DFT results

1. Ni(tmeda)Cl2 adsorbed on Al/Ni-terminated NiAl(110) precovered with 7.3 CH3 per nm², 1.64 nm² cell, tmeda: tetramethylethylenediamine: rev-vdW-DF2 shortest bond from adsorbate Cl to surface Al 2.40 Å, longest Ni-N bond length within the adsorbate 2.10 Å, C-N bond length within the adsorbate 1.48 Å, C-C bond length within the adsorbate 1.52 Å, Ni-Cl bond length within the adsorbate 2.29 Å
2. TiCpCl3 adsorbed on Al-terminated Al3Ti(110) precovered with 17.1 H per nm², surface cell area 1.4 nm²: rev-vdW-DF2 (remark: the layer rearranges into a higher form than its reference, and a lower one may exist; the search may have missed a lower arrangement of the layer) shortest bond from adsorbate Cl to surface Al 2.31 Å, longest Ti-C bond length within the adsorbate 2.39 Å, longest C-C bond length within the adsorbate 1.43 Å, longest Ti-Cl bond length within the adsorbate 2.56 Å